Crystal	System	Method	Remark	Mean Sc nearest-neighbour bond length [Å]	Length of the shortest bond to scandium [Å]	Maximum nearest-neighbor (NN) distance d_max of Sc [Å]	Deviation of the scandium position from the ideal site [Å]	Average nearest-neighbor distance of the replaced atom in the undoped crystal [Å]
ZnO:Sc (P6₃mc) with [Sc] = 5.9×10²⁰ cm⁻³ (1.39% of Zn sites)	periodic array of neutral dopants, at the undoped r2SCAN lattice, site symmetry 3m	r2SCAN meta-GGA	not checked against measurements	1.994	1.992	2.001	0.05	1.973